Simulation summary

crystal	symmetry	method	result
Sc3WN5	C2/c	r²SCAN	net magnetic moment μ 0.00 μ_B/atom
Ti2VCo3H5	P4/nmm	r²SCAN	bulk elastic modulus 177 GPa
BaCo2GeO6	R-3c	r2SCAN+U	theoretical density 5.40 g/cc; energy relative to competing phases -13 meV/atom
SrNb2O5	P2/m	r²SCAN	energy relative to competing phases 22 meV/atom; energy of cohesion 6.61 eV/atom; total density of states (TDOS) at EF 0.20 per eV per atom